Calculated properties

Q: What does HSE06//r2SCAN+rVV10 give for clean 4H-SiC(11-20) after uptake of 7.5 HCl/nm² (1.07 nm² cell) (remark: r2SCAN+rVV10 missed its lab check on level shifts)?
A: The E_VBM − E_vac for the upper half of the slab is -7.26 eV and the CBM of the slab's upper half vs. vacuum is -3.28 eV.

Q: What does r2SCAN+rVV10 give for hydroxylated α-Al2O3(1-102), with 4.1 terminal OH and 4.1 bridging OH per nm², after adsorbing 0.8 HF per nm² (1.22 nm² cell) (remark: the starting surface has a lower form)?
A: The E_VBM − E_vac for the upper half of the slab is -6.55 eV and the CBM of the slab's upper half vs. vacuum is -1.24 eV.

Task: estimate the r2SCAN+rVV10 result for initially bare α-quartz SiO2(0001), closed by siloxane bridges, after replacing 2.8 O per nm² by S (1.44 nm² cell).
Answer: E_VBM − E_vac for the upper half of the slab -6.61 eV and CBM of the slab's upper half vs. vacuum -2.27 eV

Q: What does r2SCAN+rVV10 give for the surface obtained from clean α-MoO3(010) by exchanging 1.5 O/nm² for 2 Cl apiece (1.29 nm² cell) (remark: a rebuilt layer, which a real surface needn't reach; the slab may be too thin)?
A: The E_VBM − E_vac for the upper half of the slab is -8.04 eV and the CBM of the slab's upper half vs. vacuum is -6.41 eV.